Formula, Space group, Theory, Result, expt.
Ruddlesden-Popper Sr3Fe2O6, I4/mmm, DFT (r2SCAN), ΔHf -2.52 eV/atom, formation enthalpy -684.6 kcal/mol (298 K)
AgS, Pbca, r2SCAN+rVV10, shear modulus 14 GPa; Young's modulus (Y) 39 GPa, -
Al2Bi2CdSr2Zr11, I4/mmm, DFT (PBEsol), bulk elastic modulus 72 GPa, -
O13Ta2V4, C2/m, DFT (r2SCAN), bulk elastic modulus 151 GPa, -
BiPt2Sb, Pmma, r2SCAN+rVV10, bulk elastic modulus 134 GPa, -
CuMgZn, Imma, DFT (r2SCAN), density ρ 5.72 g/cc; formation energy with respect to competing phases -19 meV/atom; cohesive energy 2.57 eV/atom; electronic density of states at the Fermi level N(EF) 0.23 per eV per atom, -
Pt17Te31, P3m1, r2SCAN+rVV10, ΔHf -0.40 eV/atom, -
H2O6Sc2SeY2, R-3m, G0W0@r2SCAN, computed G₀W₀ gap 3.25 eV, -